We ran r²SCAN on Li<sub>2</sub>MgO<sub>2</sub> (P-3m1, no. 164) and found that its D<sub>calc</sub> is 2.77 g/cm3, its E<sub>compound</sub> − E<sub>competing</sub> phases is 29 meV per atom and its cohesive energy (E<sub>coh</sub>) is 4.46 eV atom⁻¹.